With DFT (r2SCAN), we obtain for the random-alloy phase of Cu0.746Al0.254 (Fm-3m) an energy of mixing of -128.6 meV/atom, an Ω (regular solution model) of -0.679 eV per shared site, a volumetric mass density of 7.38 g cm⁻³ and a (V − V_Vegard)/V_Vegard of -2.2 %.

Calculations on a random alloy of AgIn0.633Al0.367O2 (R-3m) with DFT (r2SCAN) yield an energy of mixing of 37.4 meV/atom, an Ω (regular solution model) of 0.645 eV per shared site, a volumetric mass density of 6.96 g cm⁻³ and a (V − V_Vegard)/V_Vegard of -0.2 %.

Calculations on the random-alloy phase of Y2Sc2Ir7Ge6 (Im-3m) with DFT (r2SCAN) yield an energy of mixing of 5.1 meV/atom, an Ω (regular solution model) of 0.087 eV per shared site, a volumetric mass density of 12.1 g cm⁻³ and a (V − V_Vegard)/V_Vegard of 0.0 %.

Calculations on the random-alloy phase of Pb0.489Ca0.511Se (Fm-3m) with r2SCAN+rVV10 yield an energy of mixing of 17.6 meV/atom, an Ω (regular solution model) of 0.141 eV per shared site, a volumetric mass density of 6.06 g cm⁻³ and a (V − V_Vegard)/V_Vegard of 0.8 %.